Simulation summary

Q: What does r2SCAN give for the Heusler AlMn$_2$V (110) surface (space group Fm$\bar{3}$m, #225) (6.1 Å film) (remark: doubtful: it includes the strain energy of another functional's geometry)?
A: The surface energy is 2.04 J m-2.

Q: What does LDA give for MoO$_9$W$_2$ (space group Cmmm, #65) (remark: doubtful: the gap is so narrow that the bands may be inverted)?
A: The m$_h$* (harmonic average over directions) is 1.890 m₀.